Sc2PdAg (P4/mmm, tetragonal) | r2SCAN+D3(BJ)-ATM | average volume per atom: 19 Å³ per atom
ScTaO4 (Cmmm) | MS-PBEl | average volume per atom: 12 Å³ per atom